Simulation summary

Formula; Functional; Remark; Forward barrier Ea,fwd, referenced to the adsorbed reactant [eV]
the reaction CCOH* → CCO* + H* on Ru(10-11); r2SCAN+rVV10//rev-vdW-DF2; the same calculation in rev-vdW-DF2 missed its lab check; 1.10
CH3CHC* → CH2CHC* + H* on Mo(110); optB88-vdW//rev-vdW-DF2; the same calculation in rev-vdW-DF2 missed its lab check; 0.42